When Au$_{6}$PdCd [I4/mmm] (at 4 gigapascals) is calculated with r2SCAN+SOC (remark: doubtful), the density of electronic states g(E) within roughly 0.2 eV on either side of the Fermi level is 0.293 states/eV per atom.